Simulation summary

At the vdW-DF-cx level, TiNb2MoN4 (space group P-3m1) (remark: doubtful: it includes the strain energy of another functional's geometry) shows a formation energy of -1.27 eV/atom.
At the PBE+D3(BJ) level, a two-dimensional (2D) nanosheet of ordered GaTe₀.₅Se₀.₅ (space group P3̄m1, #164) (1 monolayer) shows a formation energy of -0.35 eV/atom.